Computed values

crystal & case & method & remark & result \\
\hline
amorphous In-Zn-O with In:Zn = 2:1 & O atom (bonded to 2 In and 2 Zn at 2.01 to 2.42 Å), defect-free, quenched sample 8 & r²SCAN & such values missed their lab check; a learned potential made the glass & electric quadrupole coupling constant C_Q of the O-17 nucleus -2.49 MHz; quadrupole asymmetry parameter η 0.82 \\
non-crystalline In–Ga–Zn oxide with [In]:[Ga]:[Zn] = 2:3:1 & O atom (bonded to 3 In at 2.05 to 2.13 Å), defect-free, quenched sample 5 & HSE06 on r2SCAN geometries & such values missed their lab check; a learned potential made the glass & electric quadrupole coupling constant C_Q of the O-17 nucleus 5.46 MHz \\
non-crystalline In–Ga–Zn oxide with [In]:[Ga]:[Zn] = 3:2:1 & O atom (bonded to 1 In and 2 Ga; 2.89 Å from the defect) at an O vacancy (charge +2; the missing O was bonded to 4 In; nearest metals In at 2.3 Å, In at 2.4 Å, In at 2.6 Å, In at 2.7 Å and Ga at 3.3 Å) & LAK on r2SCAN geometries & such values missed their lab check; a learned potential made the glass; the structure isn't a minimum in HSE06 & electric quadrupole coupling constant C_Q of the O-17 nucleus 5.37 MHz \\
amorphous In-Zn-O with In:Zn = 1:3 & O atom (bonded to 2 In and 2 Zn; 3.34 Å from the defect) at interstitial H (charge +1; as a hydroxyl; nearest metals Zn at 2.4 Å, In at 2.5 Å, Zn at 2.5 Å, In at 2.6 Å and Zn at 3.0 Å) & HSE06 on r2SCAN geometries & such values missed their lab check; a learned potential made the glass & electric quadrupole coupling constant C_Q of the O-17 nucleus 1.22 MHz \\
amorphous In-Zn-O with In:Zn = 1:5 & O atom (bonded to 1 In and 3 Zn; to 1 In and 4 Zn without the defect; 2.14 Å from the defect) at an O vacancy (charge +2; the missing O was bonded to 4 Zn; nearest metals Zn at 1.9 Å, Zn at 2.0 Å, Zn at 2.1 Å, Zn at 2.9 Å and Zn at 3.3 Å) & r²SCAN & such values missed their lab check; a learned potential made the glass; the sign means little, as η is near 1 & electric quadrupole coupling constant C_Q of the O-17 nucleus 3.04 MHz; quadrupole asymmetry parameter η 0.92 \\
non-crystalline In–Ga–Zn oxide with [In]:[Ga]:[Zn] = 1:1:2 & O atom (bonded to 1 In and 2 Ga; 2.96 Å from the defect) at interstitial H (charge +1; as a hydroxyl; nearest metals Zn at 2.4 Å, Zn at 2.6 Å, Ga at 2.6 Å, In at 2.8 Å and Ga at 2.8 Å) & LAK on r2SCAN geometries & such values missed their lab check; a learned potential made the glass & electric quadrupole coupling constant C_Q of the O-17 nucleus 4.34 MHz \\
non-crystalline In–Ga–Zn oxide with [In]:[Ga]:[Zn] = 2:1:2 & O atom (bonded to 2 In and 2 Zn; to 2 In and 1 Zn without the defect; 3.46 Å from the defect) at an O vacancy (charge +2; the missing O was bonded to 1 In, 1 Ga and 1 Zn; nearest metals Ga at 1.9 Å, Zn at 2.0 Å, In at 2.6 Å, Ga at 3.3 Å and Ga at 3.3 Å) & r²SCAN & such values missed their lab check; a learned potential made the glass; includes a lasting rearrangement of the glass & electric quadrupole coupling constant C_Q of the O-17 nucleus -1.91 MHz; quadrupole asymmetry parameter η 0.78 \\
non-crystalline In–Ga–Zn oxide with [In]:[Ga]:[Zn] = 3:1:1 & O atom (bonded to 2 In, 1 Ga and 1 Zn at 1.91 to 2.29 Å), defect-free, quenched sample 7 & HSE06 on r2SCAN geometries & such values missed their lab check; a learned potential made the glass & electric quadrupole coupling constant C_Q of the O-17 nucleus 3.57 MHz \\
amorphous form of In2O3 & O atom (bonded to 3 In; 3.23 Å from the defect) at an O vacancy (charge 0; the missing O was bonded to 3 In; nearest metals In at 1.9 Å, In at 2.0 Å, In at 2.3 Å, In at 2.5 Å and In at 3.4 Å) & r²SCAN & such values missed their lab check; a learned potential made the glass; it may ionize in a larger cell; includes a lasting rearrangement of the glass & electric quadrupole coupling constant C_Q of the O-17 nucleus 4.00 MHz; quadrupole asymmetry parameter η 0.59 \\
amorphous In-Ga-O with In:Ga = 3:1 & O atom (bonded to 2 In and 1 Ga; 2.73 Å from the defect) at an O vacancy (charge +2; the missing O was bonded to 2 In and 1 Ga; nearest metals Ga at 2.3 Å, In at 2.5 Å, In at 2.5 Å, Ga at 2.6 Å and In at 2.9 Å) & r²SCAN & such values missed their lab check; a learned potential made the glass & electric quadrupole coupling constant C_Q of the O-17 nucleus 5.37 MHz; quadrupole asymmetry parameter η 0.14 \\
amorphous Ga-Zn-O with Ga:Zn = 1:1 & O atom (bonded to 2 Ga and 1 Zn; 2.80 Å from the defect) at interstitial H (charge -1; as a hydroxyl; nearest metals Zn at 2.4 Å, Ga at 2.5 Å, Ga at 2.6 Å, Zn at 2.7 Å and Ga at 3.0 Å) & HSE06 on r2SCAN geometries & such values missed their lab check; a learned potential made the glass; metals trap two of the electrons; includes a lasting rearrangement of the glass & electric quadrupole coupling constant C_Q of the O-17 nucleus -5.17 MHz \\
amorphous In-Ga-Zn oxide (In:Ga:Zn = 2:1:3) & O atom (neighbours Ga at 1.91 Å (which has 4 O), Zn at 1.96 Å (4 O), Zn at 2.04 Å (4 O), Zn at 2.07 Å (4 O); 2.21 Å from the defect) at an O vacancy (charge +2; the missing O was bonded to 2 Ga and 2 Zn; nearest metals Ga at 2.1 Å, Zn at 2.2 Å, Zn at 2.4 Å, Ga at 2.4 Å and Zn at 3.2 Å) & r²SCAN & such values missed their lab check; a learned potential made the glass; the sign means little, as η is near 1 & electric quadrupole coupling constant C_Q of the O-17 nucleus 2.37 MHz; quadrupole asymmetry parameter η 0.98 \\
amorphous In-Ga oxide (In:Ga = 2:1) & O atom (bonded to 2 In and 1 Ga at 1.82 to 2.25 Å), defect-free, quenched sample 6 & HSE06 on r2SCAN geometries & such values missed their lab check; a learned potential made the glass & electric quadrupole coupling constant C_Q of the O-17 nucleus 5.50 MHz \\
amorphous In-Ga-O with In:Ga = 1:1 & O atom (bonded to 2 In and 1 Ga; to 3 In and 1 Ga without the defect; 1.94 Å from the defect) at an O vacancy (charge +2; the missing O was bonded to 2 In and 1 Ga; nearest metals In at 2.1 Å, In at 2.7 Å, Ga at 3.0 Å, Ga at 3.0 Å and Ga at 3.2 Å) & LAK on r2SCAN geometries & such values missed their lab check; a learned potential made the glass; includes a lasting rearrangement of the glass & electric quadrupole coupling constant C_Q of the O-17 nucleus 4.49 MHz \\
amorphous In-Ga-O with In:Ga = 1:5 & O atom (bonded to 1 In and 2 Ga; 2.81 Å from the defect) at an O vacancy holding one H (charge -1; as H on metal; the missing O was bonded to 1 In and 2 Ga; nearest metals In at 1.8 Å, Ga at 2.0 Å, Ga at 2.2 Å, Ga at 3.3 Å and Ga at 3.5 Å) & HSE06 on r2SCAN geometries & such values missed their lab check; a learned potential made the glass; metals trap two of the electrons, and in HSE06 such forms are almost never as stable as charge +1 & electric quadrupole coupling constant C_Q of the O-17 nucleus 4.72 MHz \\
amorphous Ga2O3 & O atom (bonded to 3 Ga at 1.82 to 1.99 Å) (the lower in coupling of 2 such), defect-free, quenched sample 8 & r²SCAN & such values missed their lab check; a learned potential made the glass & electric quadrupole coupling constant C_Q of the O-17 nucleus 5.09 MHz; quadrupole asymmetry parameter η 0.17 \\
amorphous Ga-Zn-O with Ga:Zn = 5:1 & O atom (bonded to 1 Ga and 2 Zn at 1.86 to 1.93 Å), defect-free, quenched sample 4 & r²SCAN & such values missed their lab check; a learned potential made the glass & electric quadrupole coupling constant C_Q of the O-17 nucleus 5.32 MHz; quadrupole asymmetry parameter η 0.56 \\
amorphous Ga-Zn oxide (Ga:Zn = 2:1) & O atom (bonded to 2 Ga and 1 Zn; 2.95 Å from the defect) at an O vacancy (charge +2; the missing O was bonded to 3 Ga; nearest metals Ga at 2.5 Å, Ga at 3.3 Å, Zn at 3.3 Å, Zn at 3.4 Å and Ga at 3.5 Å) & LAK on r2SCAN geometries & such values missed their lab check; a learned potential made the glass; includes a lasting rearrangement of the glass; the sign means little, as η is near 1 & electric quadrupole coupling constant C_Q of the O-17 nucleus -5.12 MHz \\
amorphous In-Ga-Zn oxide (In:Ga:Zn = 1:3:6) & O atom (bonded to 1 In, 1 Ga and 1 Zn; 3.24 Å from the defect) at an O vacancy with one H 2.5 Å away (charge -1; as H on metal; the missing O was bonded to 1 Ga and 2 Zn; the metals nearest to the vacant site are Zn at 1.3 Å, Ga at 1.7 Å, Ga at 2.8 Å, Zn at 2.9 Å and Zn at 3.4 Å) & HSE06 on r2SCAN geometries & such values missed their lab check; a learned potential made the glass; metals trap two of the electrons, and in HSE06 such forms are almost never as stable as charge +1 & electric quadrupole coupling constant C_Q of the O-17 nucleus 4.74 MHz \\
non-crystalline In–Ga–Zn oxide with [In]:[Ga]:[Zn] = 2:1:1 & O atom (bonded to 4 In at 2.14 to 2.21 Å), defect-free, quenched sample 8 & HSE06 on r2SCAN geometries & such values missed their lab check; a learned potential made the glass & electric quadrupole coupling constant C_Q of the O-17 nucleus 1.33 MHz \\
non-crystalline In–Ga–Zn oxide with [In]:[Ga]:[Zn] = 4:1:1 & O atom (bonded to 3 In at 2.08 to 2.14 Å), defect-free, quenched sample 5 & HSE06 on r2SCAN geometries & such values missed their lab check; a learned potential made the glass & electric quadrupole coupling constant C_Q of the O-17 nucleus 4.48 MHz \\
non-crystalline In–Ga–Zn oxide with [In]:[Ga]:[Zn] = 1:4:1 & O atom (bonded to 3 Ga and 1 Zn; to 2 Ga and 1 Zn without the defect; 3.65 Å from the defect) at an O vacancy holding two H (charge +2; as one H on metal and a hydroxyl; the missing O was bonded to 3 Ga; nearest metals Ga at 1.5 Å, Zn at 2.9 Å, Ga at 3.0 Å, Ga at 3.0 Å and Ga at 3.0 Å) & LAK on r2SCAN geometries & such values missed their lab check; a learned potential made the glass; includes a lasting rearrangement of the glass & electric quadrupole coupling constant C_Q of the O-17 nucleus 3.71 MHz \\
amorphous In-Ga-Zn oxide (In:Ga:Zn = 5:1:6) & O atom (bonded to 1 In, 1 Ga and 1 Zn at 1.85 to 2.12 Å), defect-free, quenched sample 5 & HSE06 on r2SCAN geometries & such values missed their lab check; a learned potential made the glass; the sign means little, as η is near 1 & electric quadrupole coupling constant C_Q of the O-17 nucleus 4.87 MHz \\
amorphous Ga-Zn-O with Ga:Zn = 1:2 & O atom (bonded to 1 Ga and 2 Zn at 1.81 to 1.90 Å) (the higher in coupling of 2 such), defect-free, quenched sample 7 & r²SCAN & such values missed their lab check; a learned potential made the glass & electric quadrupole coupling constant C_Q of the O-17 nucleus 5.12 MHz; quadrupole asymmetry parameter η 0.29 \\
amorphous In-Zn-O with In:Zn = 5:1 & O atom (bonded to 4 In at 2.07 to 2.38 Å), defect-free, quenched sample 4 & HSE06 on r2SCAN geometries & such values missed their lab check; a learned potential made the glass & electric quadrupole coupling constant C_Q of the O-17 nucleus 2.92 MHz \\
amorphous In-Ga-Zn oxide (In:Ga:Zn = 1:2:1) & O atom (bonded to 3 Ga and 1 Zn at 1.86 to 2.24 Å), defect-free, quenched sample 7 & HSE06 on r2SCAN geometries & such values missed their lab check; a learned potential made the glass & electric quadrupole coupling constant C_Q of the O-17 nucleus 3.47 MHz \\
amorphous In-Ga oxide (In:Ga = 1:2) & O atom (bonded to 2 In and 1 Ga; 3.36 Å from the defect) at interstitial H (charge +1; as a hydroxyl; nearest metals Ga at 2.6 Å, Ga at 2.6 Å, Ga at 2.7 Å, Ga at 3.1 Å and In at 3.3 Å) & HSE06 on r2SCAN geometries & such values missed their lab check; a learned potential made the glass; includes a lasting rearrangement of the glass & electric quadrupole coupling constant C_Q of the O-17 nucleus 5.77 MHz \\
amorphous form of InGaZnO4 & O atom (bonded to 2 Ga and 1 Zn; to 1 In, 2 Ga and 1 Zn without the defect; 3.20 Å from the defect) at interstitial H (charge +1; as a hydroxyl; nearest metals Ga at 2.6 Å, In at 2.7 Å, In at 2.7 Å, Ga at 3.0 Å and Zn at 3.4 Å) & LAK on r2SCAN geometries & such values missed their lab check; a learned potential made the glass; includes a lasting rearrangement of the glass & electric quadrupole coupling constant C_Q of the O-17 nucleus 3.28 MHz \\